Computed values

We ran HSE06 hybrid DFT on the (11-20) surface of O3-NaTiS2 (R-3m) (10.4 Å film) and found that its calculated band-gap energy is 0.00 eV.
When MnPd4Al5 (P4/mmm) is calculated with DFT (PBEsol), the V/N is 13.7 Å³/atom.
We ran MS-B86bl on titanium replacing indium (next to 3 As and 1 P) in In4Ga2PAs5 (C2) (1 in 12) (remark: doubtful: it includes the strain energy of another functional's geometry) and found that its substitution energy is -0.02 eV.
We ran r2SCAN meta-GGA on barium replacing sodium in Rb2Na2ThO4 (C2/m) (1 in 6) and found that its length of lattice vector a is 13.36 Å, its unit cell dimension b is 3.740 Å, its c-axis lattice parameter is 9.263 Å, its doped-site bond distance d_avg, averaged over the 4 nearest neighbours is 2.518 Å and its per-atom volume change ΔV/V0 is 5.959 %.
We ran rMS-RPBEl on a (010) slab of Cs2PbSbH (P21/m) (13.9 Å film) (remark: doubtful: it includes the strain energy of another functional's geometry) and found that its specific surface energy is 0.21 J/m².
When a (010) slab of lead(II) titanate (PbTiO3) (C2/m) (7.6 Å film) is calculated with r2SCAN meta-GGA, the mean nearest-neighbour distance is 1.921 Å, the height difference between the highest and lowest nuclei in the film is 6.336 Å and the shortest interatomic distance d_min is 1.787 Å.
When TiTa3W2N6 (P3m1) is calculated with SevenNet-l3i5 (machine-learned potential), the GH is 127.9 GPa, the Hill-averaged Young's modulus is 328.2 GPa, the elastic stiffness constant C11 is 489.0 GPa, the elastic stiffness constant C12 is 235.4 GPa, the elastic stiffness constant C13 is 82.80 GPa and the elastic stiffness constant C33 is 500.6 GPa.
When Pb4TeSO10 (Cm) is calculated with HSE06 hybrid DFT, the electron effective mass m* is 0.54 m0.
We ran HSE06+D3 on a sheet of Hf3TiS2Se6 (C2) (2 layers) and found that its calculated band-gap energy is 0.92 eV.
We ran HISS on CoPt2O6 (P-31m) and found that its total magnetic moment per atom is 0.56 μ_B/atom.
When a (010) slab of PdAu2Sn4 (C2/m) (6.3 Å film) is calculated with HSE06 hybrid DFT, the calculated band-gap energy is 0.00 eV.
When a (10-10) slab of PdNi3 (R-3m) (5.2 Å film) is calculated with SOGGA, the total magnetic moment per atom is 0.64 μ_B/atom.